Calculated properties

1. quartz (silica) (No. 154), Zr_Si–S_O, charge +2, atom: S with 1 O at 1.78 Å, 1 Si at 2.15 Å and 1 Zr at 3.02 Å, part of the defect: HSE06 ΔSCF on r2SCAN geometries (remark: such values missed their lab check, which had only other elements) ΔE_B(S 2p) relative to S_O (q = 0) 3.79 eV
2. oxygen vacancy (V_O) in the vicinity of the HfO2/GaN(0001) interface, 1.9 Å into the amorphous HfO2 from interface 2, the N face, (000-1), of GaN against HfO2, at a site bonded to 2 Hf: HISS (remark: one site in one model; a metastable level in HSE06; the same calculation in HSE06 missed its lab check) +1/0 CTL relative to the GaN VBM 3.84 eV, 0/-1 CTL relative to the GaN VBM 3.92 eV
3. monoclinic hafnium oxide (No. 14), F_i–Nb_Hf, charge +1, spin 1/2, about C1 symmetry, nucleus: Hf with 7 O at 2.05 to 2.26 Å, 3.01 Å from the atom with the most spin: HSE06 net unpaired spin inside the atomic Voronoi polyhedron -0.006 electrons, d-orbital spin population in the atom's PAW sphere -0.005 electrons
4. antimony interstitial in amorphous Ru50Zr50, relaxed from the largest voids, mean over sites: r2SCAN (remark: not checked against measurements; a learned potential made the glass) heat of solution relative to bulk Sb -0.34 eV, saddle-point energy of the lowest-barrier hop relative to bulk Sb 0.87 eV
5. amorphous In-Ga-Zn oxide (In:Ga:Zn = 1:3:6), O atom (neighbours Zn at 1.90 Å (which has 3 O), Zn at 1.97 Å (4 O), Zn at 2.02 Å (4 O), Zn at 2.05 Å (4 O); 2.74 Å from the defect) at an O vacancy (charge +2; the missing O was bonded to 1 Ga and 3 Zn; nearest metals Zn at 2.3 Å, Zn at 2.5 Å, Zn at 2.6 Å, Ga at 2.8 Å and Zn at 3.2 Å): HSE06 ΔSCF on r2SCAN geometries (remark: not checked against measurements; a learned potential made the glass; includes a lasting rearrangement of the glass; without the cell's charged background, about 0.2 eV higher per unit of positive charge) O 1s binding energy relative to the average for oxygen in the defect-free film 0.62 eV
6. 2H-aluminum nitride, Ir_Al defect, charge -1, 3 unpaired electrons, no free-carrier scattering, averaged over directions: HSE06 (partly with r2SCAN force constants) + T-matrix and Boltzmann transport (remark: the same calculation in r2SCAN missed its lab check on dopants that give free carriers; the defect's scattering is probably a little low; leaves out scattering by the defect's spin or reorientation) κ_ph (T = 300 K, n_def = 1 × 10¹⁷ cm⁻³) 335 W/mK, κ_L at 300 K with 1 × 10¹⁸ defects/cm³ 317 W/mK, lattice thermal conductivity κ_l (300 K, 1e19 defects/cm³) 255 W/mK, lattice thermal conductivity at 300 K for a defect concentration of 1 × 10²⁰ cm⁻³ 115 W/mK, 300 K lattice thermal conductivity at a defect density of 1E21 cm-3 26.3 W/mK
7. gaseous NClBr, name: bromochloronitrogen: binary-encounter-Bethe (BEB) theory on G0W0 levels//ωB97X-D3(BJ) (remark: not checked against measurements) total cross section for ionization by electron impact at 12 eV 0.269 Å², total cross section for ionization by electron impact at 15 eV 1.42 Å², total cross section for ionization by electron impact at 20 eV 3.60 Å², total cross section for ionization by electron impact at 30 eV 6.50 Å², total cross section for ionization by electron impact at 50 eV 8.81 Å², total cross section for ionization by electron impact at 70 eV 9.21 Å²
8. dissociation of adsorbed CH3OH into adsorbed CH3 and OH on Mo(321) with 1.2 ethylbenzene (PhEt) molecules per nm² already adsorbed, 1.67 nm² cell, PhEt: ethylbenzene: optB88-vdW//rev-vdW-DF2 (remark: the same calculation in rev-vdW-DF2 missed its lab check on clean surfaces' barriers; the clean surface's cell may differ in width) change in apparent activation energy relative to the clean surface, both measured from the gas phase 0.14 eV